DFT results

| crystal | space group | system | theory | remark | formation energy [eV per atom] |
|---|---|---|---|---|---|
| GeSiCSn | P3m1 | - | PBE | - | 0.39 |
| Zr4C3N | Pm-3m | - | PET-OMAD-S (machine-learned potential) | - | -1.25 |
| 1T-titanium diselenide | P-3m1 | two-dimensional (2D) nanosheet, thickness 1 layer | PBE+rVV10L | doubtful: it includes the strain energy of another functional's geometry | -1.06 |
| TiWAl2Sn2 | Cc | - | PET-OMAD-S (machine-learned potential) | - | 0.01 |